Simulation summary

TiVCrMn (P4mm, tetragonal) by r2SCAN → lightness (L*) 74, CIELAB a* (+ red, − green) 1, b* coordinate in CIELAB colour space -4, C*ab 4